First-principles data

Formula	Symmetry	Case	Method	Remark	Result
monoclinic HfO2	P21/c	S on O's site next to Sc on Hf's site, charge -1, on the O site with 3 Hf at 2.04 to 2.14 Å, atom: Sc with 6 O at 2.04 to 2.58 Å and 1 S at 2.35 Å, part of the defect	r2SCAN ΔSCF	such values missed their lab check, which had only other elements	core-level Sc 2p binding-energy shift (relative to Sc on Hf's site at charge -1) -0.51 eV; initial-state part of the Sc 2p shift (relative to Sc on Hf's site at charge -1) -0.31 eV; final-state (screening) part of the Sc 2p shift (relative to Sc on Hf's site at charge -1) -0.20 eV
wurtzite GaN	-	boron-for-gallium substitution complexed with a scandium-for-gallium substitution (B_{Ga}–Sc_{Ga}), charge 0, atom: Sc with 4 N at 2.05 to 2.10 Å, part of the defect	PBEsol ΔSCF on r2SCAN geometries	such values missed their lab check, which had only other elements	core-level Sc 2p binding-energy shift (relative to Sc on Ga's site at charge 0) 0.10 eV
bixbyite Sc₂O₃	-	fluorine-for-oxygen substitution complexed with a magnesium-for-scandium substitution (F_{O}–Mg_{Sc}), charge 0, on the Sc site with 6 O at 2.12 Å, atom: Sc with 5 O at 2.05 to 2.15 Å and 1 F at 2.17 Å, 2.2 Å from the defect	r2SCAN ΔSCF	such values missed their lab check, which had only other elements	core-level Sc 2p binding-energy shift (relative to the same site in the perfect crystal) 0.21 eV; core-level Sc 2p binding-energy shift (relative to the mean over Sc's sites in the perfect crystal) 0.19 eV; initial-state part of the Sc 2p shift (relative to the same site in the perfect crystal) 0.20 eV; final-state (screening) part of the Sc 2p shift (relative to the same site in the perfect crystal) 0.01 eV